compound & system & method & remark & packing density with the lowest energy per molecule among 3.54, 4.04 and 4.72 [molecules/nm²] \\
\hline
bare W(110) & ordered monolayer of the alcohol C12H26O (R-OH → RO* + ½ H2, R = dodecyl) & rev-vdW-DF2 & this kind of calculation missed its lab check & 3.54 \\